Simulation summary

Crystal  Space group  Method  Volume [Å3/atom]
ScPt5Bi2  I4/mmm  DFT-PBEsol  20